Simulation summary

We ran r²SCAN + SOC on Ti5FeCo6 [Immm] and found that its magnetic anisotropy energy density is 0.0017 MJ/m³.

When RhNi3Fe2 [Cmmm] is calculated with r²SCAN + SOC, the magnetic anisotropy energy density is 0.059 MJ/m³ and the magnetocrystalline anisotropy energy is 0.0051 meV per magnetic atom.

We ran r²SCAN + SOC on FeCo4Ga [C2/m] and found that its magnetic anisotropy energy density is 1.04 MJ/m³, its magnetocrystalline anisotropy energy is 0.089 meV per magnetic atom, its μ₀H_a is 1.6 T, its hardness parameter κ is 0.69 and its upper limit of the energy product is 552 kJ/m³.

When MnCu4In [P63mc] is calculated with r²SCAN + SOC, the magnetic anisotropy energy density is -0.039 MJ/m³ and the magnetocrystalline anisotropy energy is -0.020 meV per magnetic atom.